DFT results

formula  system  theory  quadrupole coupling eQVzz/h of ¹¹⁵In [MHz]  field-gradient asymmetry η  net spin on the atom (in its Voronoi cell) [electrons]  net s spin on the atom (in its PAW sphere) [electrons]  net d spin on the atom (in its PAW sphere) [electrons]
c-In₂O₃  defect pair of Mg incorporated on the In sublattice and N incorporated on the O sublattice (MgIn–NO), charge +1, spin 1/2, on the In site with 6 O at a mean 2.19 Å, about C1 symmetry, nucleus: In with 5 O at 2.08 to 2.20 Å, 3.06 Å from the atom with the most spin  hybrid DFT (HSE06)  -117  0.86  0.003  -0.001  0.001